Computed values

1. one gallium atom on a suspended hexagonal BN single layer with a four-atom nanopore centred on a missing B site, its three neighbours also missing: rev-vdW-DF2 on r2SCAN+rVV10 geometries (remark: not checked against measurements; the top is a crossing of two electronic states) ΔE‡ for passage through the sheet, relative to the landing site 2.69 eV
2. Si-terminated MnP-type NiSi(001) with 15.6 O atoms per nm², deposited at random and annealed, 103 Å² surface cell, as-cut distance 0.59 Å from the topmost layer to the (Ni) layer beneath, average of 2 structures: DFT (r2SCAN) (remark: the bare face reconstructs in this cell) mean Ni-O nearest-neighbour distance for bonds between added atoms and the substrate 1.99 Å, mean Si-O nearest-neighbour distance for bonds between added atoms and the substrate 1.65 Å
3. non-crystalline InGaZnO4 formed by cooling at 270 kelvin per picosecond, In atom (bonded to 5 O; to 6 O without the defect; 2.79 Å from the defect) at interstitial H (charge +1; as a hydroxyl; nearest metals Ga at 2.4 Å, In at 2.6 Å, In at 2.8 Å, Zn at 2.9 Å and Ga at 3.1 Å): LAK on r2SCAN geometries (remark: such values missed their lab check, which had only other elements; a learned potential made the glass) ¹¹⁵In quadrupolar coupling constant C_Q -279 MHz
4. dissociation of adsorbed BO into adsorbed B and O on Si-terminated NbSi2(10-12): harmonic transition-state theory on optB88-vdW//rev-vdW-DF2 (remark: the same calculation in rev-vdW-DF2 missed its lab check on barriers) log₁₀ of the forward rate constant k_f (s⁻¹) at 200 °C 6.3, log₁₀ of the forward rate constant k_f (s⁻¹) at 300 °C 7.4, log₁₀ of the forward rate constant k_f (s⁻¹) at 400 °C 8.2